{"formula": "Zr(NMe2)4 adsorbed on bare amorphous InGaZnO4", "case": "molecularly adsorbed at 0.86 per nm²", "xc": "r2SCAN+rVV10", "remark": "partly dissociated, with a bond stretched by over 18%; one small patch, and a learned potential made the glass", "sum of the net atomic Bader charges over the adsorbate [e]": 0.29, "VL shift upon adsorption [eV]": -1.56}
{"formula": "polar orthorhombic (Pca21) ZrO₂ with Ta on 3.12% of the cation sites and N on 1.56% of the anion sites", "case": "zero external stress, one Zr₃₁TaO₆₃N SQS supercell, one domain, index 1 for the long axis and 3 for the polar axis, pointing along P relative to fluorite", "xc": "HSE", "remark": "not checked against measurements", "C44 [GPa]": 90, "C55 [GPa]": 83, "C66 [GPa]": 122}
{"formula": "gaseous Ir(acac)(chd)⁺", "case": "doublet, cation of: (acetylacetonato)(1,3-cyclohexadiene)iridium", "xc": "ωB97X-D3(BJ)", "ZPVE [eV]": 6.563}
{"formula": "hydroxylated α-Al₂O₃(0001) (15.3 bridging OH/nm²)", "case": "surface O atom (bonded to H and Al, and to Al of the adsorbate; accepting an H bond from O, donating an H bond to O; 0.4 Å above the adsorbate-free surface's top heavy atom) beside intact adsorbed AlMe, adsorbate coverage of 0.73 per nm²", "xc": "PBEsol ΔSCF on r2SCAN+rVV10 geometries", "remark": "its lab check passed, but had no case like this; at best metastable, as a reacted form is lower; a bond of the surface opens", "O 1s binding energy (referenced to the vacuum level of the adsorbate-free surface, calibrated to one measured line) [eV]": 535.37, "XPS chemical shift of O 1s from the substrate component [eV]": 1.03}
{"formula": "AlH(CH₃)₂F* fragmentation step giving AlH(CH₃)F* + CH₃* on an IrAl(110) slab with an Al/Ir mixed termination", "xc": "harmonic transition-state theory on RPBE//rev-vdW-DF2", "remark": "a bond is so stretched that an adsorbate may be little more than its pieces", "log10 kf(200 °C) in s⁻¹": 11.1, "log10 kf(300 °C) in s⁻¹": 11.5, "log10 kf(400 °C) in s⁻¹": 11.8, "300 °C reverse rate constant per site at unit coverages, log10(k/s⁻¹)": 6.1}
{"formula": "diamond cubic Si", "case": "complex of an As substitutional and a Zn substitutional (AsSi–ZnSi), charge 0, spin 1/2, about Cs symmetry, nucleus: Si with 4 Si at 2.36 to 2.37 Å, 2.36 Å from the atom with the most spin, mean of 2 alike", "xc": "DD-PBE0 on HSE06 geometries", "Voronoi atomic spin population ρ [electrons]": 0.037}
{"formula": "gas-phase dissociative ionization e⁻ + RhCp(PMe3) → RhCp⁺ + PMe3 + 2 e⁻", "xc": "ωB97M-V//ωB97X-D3(BJ)", "remark": "not checked against measurements; a ground state's spin is unsure", "thermochemical threshold Eth(0 K) [eV]": 8.39}
{"formula": "clean (110) surface of tungsten", "case": "C atom (bonded to O and 2 C, and to W of the surface) of intact adsorbed acetylacetone (enol), adsorbate coverage of 0.88 per nm²", "xc": "RPBE ΔSCF on r2SCAN+rVV10 geometries", "remark": "its lab check passed, but had no case like this", "C 1s binding energy (referenced to the Fermi level, calibrated to one measured line) [eV]": 285.96}
{"formula": "gas-phase dissociation i-C3F7I → i-C3F7 + I", "case": "parent molecule: heptafluoro-2-iodopropane", "xc": "PBE0-D3(BJ)//ωB97X-D3(BJ)", "remark": "not checked against measurements", "bond cleavage energy at 0 K [eV]": 2.02}
{"formula": "O-transfer step from adsorbed CO₂ to the Rh(211) surface, CO₂* → CO* + O*", "xc": "harmonic transition-state theory on RPBE//rev-vdW-DF2", "300 °C reverse rate constant per site at unit coverages, log10(k/s⁻¹)": -2.2, "log10 of the reactive sticking probability at 300 °C": -11.5}
{"formula": "Mo-on-Mo(110) thermal ALD (Mo(C5H5)2H2 → HI → H₂)", "case": "doses: 10 Pa for 2 s then 100 Pa for 10 s then 100 Pa for 10 s, with 5 s purges", "xc": "a mean-field microkinetic model on optB88-vdW//rev-vdW-DF2 (worse than guessing on published processes)", "remark": "this model missed its lab check; the model has no sink for the precursor's carbon, so any that stays limits growth; no growth of Mo, with solid MoC favoured; that may be false, as this functional puts deposition too far uphill", "net growth per cycle of molybdenum at a deposition temperature of 200 °C [atoms/nm²]": 0.00}
{"formula": "LaF3(0001)", "case": "reaction La(CH3COO)3* → La vacancy + La(CH3COO)3(g) at a top La atom (originally bonded to 9 F), 1.33 nm² cell", "xc": "HSE06-D3(BJ)//r2SCAN+rVV10", "remark": "not checked against measurements", "energy required for desorption of the etch product [eV]": 6.13}
{"formula": "bcc Fe Σ3[11̄0](110)/(114) ATGB", "xc": "r²SCAN", "remark": "not checked against measurements", "bulk cleavage energy on the grain boundary planes [J/m^2]": 5.09}
{"formula": "rock salt MgO", "case": "complex of a Mg monovacancy and a H interstitial (V_Mg–Hᵢ), charge 0, spin 1/2, about C4v symmetry, nucleus: O with 5 Mg at 2.02 to 2.06 Å, 3.05 Å from the atom with the most spin, mean of 4 alike", "xc": "HSE", "remark": "HSE06, which gave the structure, may spread the hole too far", "site-projected net spin of p character (PAW sphere) [electrons]": 0.024}
{"formula": "N on O's site in amorphous In-Ga-Zn oxide (In:Ga:Zn = 10:1:1)", "case": "at an O site originally bonded to In at 2.09 Å, In at 2.15 Å, In at 2.18 Å", "xc": "r²SCAN", "remark": "a learned potential made the glass; not checked against measurements, and a related check on crystals missed; one site in one model", "charge-state transition level (+/-) referenced to the VBM [eV]": 0.72}
{"formula": "B20 CoSi", "sg": "P213", "case": "C on Si's site", "xc": "GGA-PBEsol", "remark": "not checked against measurements", "defect relaxation volume [Å^3]": -3.5, "local magnetic moment on the solute atom [Bohr magnetons]": 0.0, "difference in total spin moment between the defective and perfect supercells, M(defect) − M(perfect) [Bohr magnetons]": 0.0, "rate of change of formation energy with (001) in-plane biaxial tensile strain [meV/%]": 64, "formation energy change per unit tensile strain under [100] uniaxial stress [meV/%]": 23}
{"formula": "an isolated pair of neutral He and Sn atoms", "case": "lowest electronic state found, relative to the separate atoms", "xc": "scalar-relativistic LDA", "remark": "not checked against measurements", "E_int at R = 2.4 Å [eV]": -0.059, "E_int at R = 2.6 Å [eV]": -0.070}
{"formula": "the reaction AlH(CH3)2Cl* + Cu* → Al(CH3)2Cl* + CuH* on Al-terminated θ-CuAl2(001)", "xc": "optB88-vdW//rev-vdW-DF2", "remark": "this method puts whole depositions too far uphill; an adsorbate has partly split; the surface itself rearranges", "ΔrE for separately adsorbed species [eV]": 0.02}
{"formula": "ceria (CeO₂)", "case": "F interstitial (Fᵢ)", "xc": "HSE", "remark": "a lower state may be missing; the guest may have taken a host atom's site; this method missed its lab check", "maximum stable charge state, q_max [e]": 3}
{"formula": "a-InGaZnO (In:Ga:Zn = 1:3:2)", "case": "O atom (bonded to 1 In, 1 Ga and 1 Zn at 1.88 to 2.10 Å), pristine structure from quench run 2", "xc": "r2SCAN with semicore states", "remark": "such values missed their lab check; a learned potential made the glass", "¹⁷O quadrupolar coupling constant C_Q [MHz]": 5.21}
{"formula": "a-HfF₄", "case": "reaction Hf* + 4 F* + 4 SiI4(g) → Hf vacancy + HfI4(g) + 4 SiFI3(g) at a top Hf atom (originally bonded to 6 F), periodic surface cell, 1.39 nm² in area", "xc": "r2SCAN+rVV10", "remark": "this method missed its lab check on which materials etch; one site of one small amorphous model", "total reaction energy per atom removed [eV]": 2.02}
{"formula": "Cu", "sg": "Fm3̄m", "case": "Ru solute atom at the (100) surface, stepped (9 1̄ 1) surface without reconstruction, 11.4 Å terraces, steps parallel to [011], one first-layer Cu at the bottom of the step replaced by Ru every 7.6 Å along the step", "xc": "GGA-PBEsol", "μ(Ru) [Bohr magnetons]": 0.0}
{"formula": "gas-phase reaction SiH3OH → SiH2O + H2", "xc": "transition-state theory on PBE0-D3(BJ) with Lindemann falloff", "remark": "the same calculation in ωB97M-V missed its lab check on main-group rates", "log10 k(T, p) in s⁻¹ for T = 300 °C, p = 100 Pa, bath gas N₂": -11.6}
{"formula": "gas-phase dissociation CHF=CH⁻ → C2HF + H⁻", "case": "parent molecule: 2-fluorovinyl radical", "xc": "ωB97M-V//ωB97X-D3(BJ)", "remark": "not checked against measurements", "0 K dissociation energy [eV]": 2.86}